Computed values

DFT (r2SCAN) gives Ca<sub>2</sub>CdO<sub>3</sub>(10-10) (P-3m1) (5.9 Å thick film) a surface energy per unit area of 1.63 J m⁻². optB88-vdW gives Ir<sub>2</sub>Co<sub>5</sub>(11-20) (R-3m) (6.5 Å thick film) (remark: doubtful: it includes the strain energy of another functional's geometry) a surface energy per unit area of 2.83 J m⁻². PBEsol+D3(BJ) gives SrAgTeF(100) (P4/nmm) (10.7 Å thick film) (remark: doubtful: it includes the strain energy of another functional's geometry) a surface energy per unit area of 0.86 J m⁻². DFT (r2SCAN) gives ThIrSi<sub>3</sub>(100) (I4mm) (8.5 Å thick film) a surface energy per unit area of 1.36 J m⁻². DFT (r2SCAN) gives HfNH(110) (F-43m) (10.4 Å thick film) a surface energy per unit area of 1.62 J m⁻². DFT (r2SCAN) gives RuCo<sub>2</sub>Ni(11-20) (R3m) (6.3 Å thick film) (remark: doubtful) a surface energy per unit area of 2.42 J m⁻². DFT-PBEsol gives the (001) surface of TaNb4Se2S2 (C2/m) (13.9 Å film) a surface energy per unit area of 0.91 J m⁻². DFT (r2SCAN) gives Ag<sub>2</sub>Nb<sub>3</sub>Se<sub>6</sub>Te(010) (Amm2) (5.1 Å thick film) a surface energy per unit area of 0.87 J m⁻². MEAM (force field) gives Mn<sub>4</sub>Co<sub>3</sub>Ni(100) (I4/mmm) (8.0 Å thick film) a surface energy per unit area of 1.34 J m⁻². hybrid DFT (HSE06) predicts that HfRhNiSn(110) (F-43m) (6.7 Å thick film) (remark: doubtful: it includes the strain energy of another functional's geometry) has a surface energy per unit area of 1.53 J m⁻². hybrid DFT (HSE06) gives LiTl<sub>2</sub>TiCl<sub>6</sub>(10-10) (P-3m1) (5.9 Å thick film) a surface energy per unit area of 0.05 J m⁻². hybrid DFT (HSE06) predicts that the (100) surface of MnAu2Sn6 (Immm) (9.0 Å film) (remark: doubtful: it includes the strain energy of another functional's geometry) has a surface energy per unit area of 0.60 J m⁻². WC predicts that ordered Cd<sub>0.5</sub>Hg<sub>0.5</sub>Te(001) (Pnma) (12.0 Å thick film) (remark: doubtful: it includes the strain energy of another functional's geometry) has a surface energy per unit area of 0.32 J m⁻². MACE-MPA-0 (machine-learned potential) predicts that praseodymium cuprate(100) (I4/mmm) (7.8 Å thick film) has a surface energy per unit area of 0.99 J m⁻². HISS predicts that Ti<sub>2</sub>PtNiAl<sub>2</sub>(11-20) (P-6m2) (4.3 Å thick film) (remark: doubtful: it includes the strain energy of another functional's geometry) has a surface energy per unit area of 2.13 J m⁻². HISS predicts that the (0001) surface of IrPd3As8 (R-3) (6.9 Å film) (remark: doubtful: it includes the strain energy of another functional's geometry) has a surface energy per unit area of 1.55 J m⁻². DFT-PBEsol gives the (110) surface of Pd2InGa (P4/mmm) (8.7 Å film) a surface energy per unit area of 0.99 J m⁻². vdW-DF-cx predicts that AlBN<sub>2</sub>(11-20) (R3m) (5.7 Å thick film) (remark: doubtful: it includes the strain energy of another functional's geometry) has a surface energy per unit area of 1.62 J m⁻². HISS predicts that the (100) face of lithium hexafluoroplatinate(IV) (P4<sub>2</sub>/mnm) (7.0 Å thick film) (remark: doubtful: it includes the strain energy of another functional's geometry) has a surface energy per unit area of 1.32 J m⁻². DFT-PBEsol predicts that the (010) surface of TiSnSb (Fddd) (12.1 Å film) has a surface energy per unit area of 1.12 J m⁻². PET-OMAD-S (machine-learned potential) gives Au<sub>3</sub>InSb<sub>2</sub>(100) (I4/mmm) (4.0 Å thick film) a surface energy per unit area of 0.50 J m⁻². EAM (force field) predicts that the (100) surface of Ta5Mo (C2/m) (9.8 Å film) has a surface energy per unit area of 2.51 J m⁻². DFT-PBEsol predicts that LaCuIn<sub>3</sub>(100) (I4mm) (6.8 Å thick film) has a surface energy per unit area of 1.00 J m⁻². PET-OMAD-S (machine-learned potential) gives LaPt<sub>2</sub>Ga(10-10) (P6<sub>3</sub>/mmc) (15.2 Å thick film) a surface energy per unit area of 1.42 J m⁻².